With DFT-HSE06, we obtain for a neutral tellurium-on-tungsten antisite (Te_W) in hexagonal ordered TiW0.5Mo0.5Te4 [P-6m2, hexagonal] (48-atom cell) an average DOS within approximately ±0.4 eV of the Fermi level of 0.249 states/eV per atom.

Calculations on orthorhombic RuWO5 [Amm2, orthorhombic] (under -0.75% of biaxial strain in the (100) plane (on the ordered crystal's own axes)) with HSEsol yield an average DOS within approximately ±0.4 eV of the Fermi level of 0.142 states/eV per atom.

With DFT-r2SCAN, we obtain for a neutral vacancy on the ruthenium sublattice (V_Ru) in orthorhombic MgRuAs [Pnma, orthorhombic] (24-atom cell) an average DOS within approximately ±0.4 eV of the Fermi level of 0.411 states/eV per atom.

Calculations on a neutral Fe vacancy (site 1 of 3) in Hf2Fe7 [C2/m] (36-atom cell) with DFT-PBEsol yield an average DOS within approximately ±0.4 eV of the Fermi level of 1.074 states/eV per atom, a spin polarization around the Fermi energy of -18.71 %, a total magnetic moment per cell of 48.68 Bohr magnetons and a maximum local spin moment of 2.140 Bohr magnetons.

With DFT-r2SCAN, we obtain for a neutral Ag vacancy (site 2 of 2) in Pd5Ag4Zn [P4/mmm] (40-atom cell) an average DOS within approximately ±0.4 eV of the Fermi level of 0.429 states/eV per atom.

Calculations on hafnium replacing molybdenum (Hf_Mo) (site 1 of 5) in tetragonal TaWMo5 [I4mm, tetragonal] (1 in 25) with DFT-HSE06 yield an average DOS within approximately ±0.4 eV of the Fermi level of 0.373 states/eV per atom.

Calculations on tetragonal Nb4NiPt [P4mm, tetragonal] with DFT-PBEsol yield an average DOS within approximately ±0.4 eV of the Fermi level of 0.862 states/eV per atom, a Voigt–Reuss–Hill shear modulus of 57.90 GPa, an E_VRH of 158.8 GPa, a Nb2Pt–Nb2Ni mixing energy (P4/nmm endmembers as reference) of -9.796 meV/atom, a Poisson's ratio νH in the Hill approximation of 0.371 and a longitudinal sound velocity vl (polycrystalline) of 5.113 km s⁻¹.

With vdW-DF, we obtain for the neutral nitrogen interstitial (N_i) in tetragonal BaSr2Ca3 [P4/mmm, tetragonal] (24-atom cell) an average DOS within approximately ±0.4 eV of the Fermi level of 1.191 states/eV per atom.

With DFT-HSE06, we obtain for AgZnIn [P3m1] an average DOS within approximately ±0.4 eV of the Fermi level of 0.276 states/eV per atom.

Calculations on orthorhombic ordered Ba5As0.5P2.5 [Amm2, orthorhombic] with DFT-PBEsol yield an average DOS within approximately ±0.4 eV of the Fermi level of 0.418 states/eV per atom.

Calculations on a neutral vacancy on the nickel sublattice (V_Ni) (next to 6 Ga and 4 Ni) in monoclinic ScNi5Ga7 [C2, monoclinic] (26-atom cell) with OFR2 (remark: doubtful: the average over energy may be far from the value at the Fermi level itself, and can even change the other way) yield an average DOS within approximately ±0.4 eV of the Fermi level of 0.512 states/eV per atom.

Calculations on trigonal Zr3SiS8 [P-3m1, trigonal] with DFT (LDA) yield an average DOS within approximately ±0.4 eV of the Fermi level of 0.212 states/eV per atom, a Voigt–Reuss–Hill shear modulus of 26.11 GPa, an E_VRH of 66.28 GPa, an elastic stiffness c11 of 149.5 GPa, an elastic stiffness c12 of 35.20 GPa and an elastic stiffness c13 of 18.56 GPa.

With DFT-r2SCAN, we obtain for tetragonal YSi3 [I4/mmm, tetragonal] an average DOS within approximately ±0.4 eV of the Fermi level of 0.334 states/eV per atom.

Calculations on a neutral vacancy on the silver sublattice (V_Ag) (site 1 of 2) in tetragonal Ag2ZnAsS4 [I-4, tetragonal] (32-atom cell) with DFT-PBEsol yield an average DOS within approximately ±0.4 eV of the Fermi level of 0.309 states/eV per atom.

With DFT (LDA), we obtain for In substituting for Si in Y4SiPTe2 [P2/m] (1 in 4) an average DOS within approximately ±0.4 eV of the Fermi level of 0.322 states/eV per atom.

With DFT-r2SCAN, we obtain for silver replacing palladium (Ag_Pd) in monoclinic ScPdNiSi3 [C2/m, monoclinic] (1 in 8) an average DOS within approximately ±0.4 eV of the Fermi level of 0.370 states/eV per atom.